Simulation summary

Q: What does HSE06+D3(BJ) give for Zr4S4Se3Te in P3m1?
A: The density of electronic states g(E) within roughly 0.4 eV on either side of the Fermi level is 0.158 states/eV per atom.